Simulation summary

| formula | case | method | remark | Arrhenius activation energy of the reaction from the adsorbed state at 250 °C [eV] | decadic logarithm of the rate coefficient in s⁻¹ for reaction out of the adsorbed state at 250 °C | lg(k_rev/s⁻¹), T = 250 °C | log10 of the reaction probability per surface collision at 250 °C |
|---|---|---|---|---|---|---|---|
| amorphous SiO2 with 4.1 OH per nm² | reaction O-H* + Hf(NO3)4 → O-Hf(NO3)3* + HNO3 at a full inhibitor layer of acetic acid (bound by AcOH + OH* → C2H3O2* + H2O; 3.4 per nm²), less one molecule per cell,, 1.45 nm² cell, gas at 10 Pa | transition-state theory on HSE06-D3(BJ)//r2SCAN+rVV10 | not checked against measurements; one patch of a glass that a learned potential made; the slab has a lower form; with estimated vibrations | 0.76 | 5.8 | 12.8 | -2.3 |